Simulation summary

| Formula | Symmetry | Functional | Remark | Formation energy [eV per atom] | experiment |
|---|---|---|---|---|---|
| HfZnN2 | #156 | r2SCAN | - | -1.25 | - |
| TiAg2Cs2Te4 | #21 | OFR2 | - | -0.81 | - |
| WAlC2 | P3m1 | PBEsol | - | 0.35 | - |
| La3KCs2Se6 | #12 | r2SCAN | - | -2.09 | - |
| BaLaN | P4/nmm | BLYP | - | -0.93 | - |
| Ba2Cl5 | #72 | SOGGA | - | -2.18 | - |
| PbSn4GeS2Te4 | #8 | r2SCAN | - | -0.30 | - |
| Zn2KBSe3Cl2 | #155 | r2SCAN | - | -0.96 | - |
| YLaSbO2 | #107 | HSE06 | doubtful: it includes the strain energy of another functional's geometry | -2.83 | - |
| PtCu2Al | Pmm2 | r2SCAN+rVV10 | - | -0.45 | - |
| Ga2GeTe | #122 | PET-OMat-S (machine-learned potential) | - | -0.19 | - |
| AlAgSTe | #24 | rev-vdW-DF2 | - | -0.62 | - |
| PtCd2BaSi | #107 | r2SCAN | - | -0.53 | - |
| ZrNb3C3 | R3m | MACE-MPA-0 (machine-learned potential) | - | -0.57 | - |
| CuAu-ordered copper indium telluride | - | rev-vdW-DF2 | doubtful: it includes the strain energy of another functional's geometry | -0.19 | CuInTe2 (I-42d): formation enthalpy = -107.1 kJ/mol, or -0.2775 eV/atom |
| Zn6STe5 | #21 | PET-OMAD-S (machine-learned potential) | - | -0.45 | - |